Computed values

CdYCu (P-62m) was studied in HSEsol, where its density of states within about 0.4 eV of the Fermi level equals 0.564 states/eV per atom. Within PBEsol, monoclinic Ba2V2O7 (barium divanadate) (C2/m, monoclinic) (remark: without LO-TO splitting) is found to have a top optical phonon of 896 cm-1. Within HSE06, the (101) surface of Lu2Au2Sn (P42/mnm) (10.5 Å film) is found to have a calculated band gap of 0.00 eV. Within PBEsol, the (100) face of tetragonal lanthanum palladium zinc germanide (LaPdZnGe2) (I-4m2, tetragonal) (slab thickness = 8.4 Å) is found to have a surface energy of 1.35 J/m2. Within PET-OMat-S (machine-learned potential), Pt4Ag (C2/m) is found to have a bulk modulus of 206 GPa. Within MACE-MPA-0 (machine-learned potential), tetragonal VWGeSi3 (P4mm, tetragonal) is found to have a shear modulus (Hill average) of 140.3 GPa, a Young's modulus (Hill average) of 344.2 GPa, an elastic constant C11 of 351.6 GPa, an elastic constant C12 of 143.1 GPa, an elastic constant C13 of 113.8 GPa and an elastic constant C33 of 447.9 GPa. monoclinic InGaSSe (C2/m, monoclinic) was studied in HSE06+D3(BJ) (remark: doubtful: it relaxed to a cell whose proportions differ from the given one's by over 8%), where its calculated widest gap near the Fermi level equals 1.873 eV and its calculated gap between filled and empty levels equals 1.873 eV. Within TASK, a Ni_{Li} center in rhombohedral sodium lithium strontium phosphide (Na2Li2SrP2) (R-3m, rhombohedral) (substitution level 1/14) (remark: doubtful: the run may have ended in a false, metastable or unconverged electronic or spin state) is found to have a calculated widest gap near the Fermi level of 1.096 eV and a calculated gap between filled and empty levels of 0.000 eV. monoclinic BeZn3SeTe3 (Cm, monoclinic) was studied in PBEsol, where its bulk modulus equals 55 GPa. An Au_{i}× center in trigonal Mg3Y3PdAuCu (P3, trigonal) (27-atom host supercell) was studied in HSEsol, where its density of states within about 0.4 eV of the Fermi level equals 0.592 states/eV per atom. chalcopyrite silver selenogallate (I-42d, tetragonal) was studied in HSE06, where its calculated widest gap near the Fermi level equals 1.456 eV and its calculated gap between filled and empty levels equals 1.456 eV. Experimentally, it has a band gap of 1.83 eV (direct). tetragonal Rb2Tl4TaNbSe8 (P-42m, tetragonal) was studied in LDA, where its volume equals 29.4 Å³/atom. A neutral Zn vacancy (site 1 of 2) in Sc2Zn3Si (Fmmm) (36-atom cell, from the pure elements) was studied in rev-vdW-DF2 (remark: doubtful: it includes the strain energy of another functional's geometry), where its defect formation energy equals 1.23 eV. Within r²SCAN, tetragonal VW2GeSi5 (I4mm, tetragonal) is found to have an energy of formation of -0.28 eV/atom. Within r²SCAN, an As_{Sb} center in orthorhombic InAlPSb (P2221, orthorhombic) (substitution level 1/8) is found to have a calculated widest gap near the Fermi level of 0.732 eV and a calculated gap between filled and empty levels of 0.732 eV. Within PBEsol, trigonal Co-Ni-Cu compound CoNiCu2(11-20) surface (P3m1, trigonal) (slab thickness = 5.0 Å) is found to have a surface energy of 2.35 J/m2.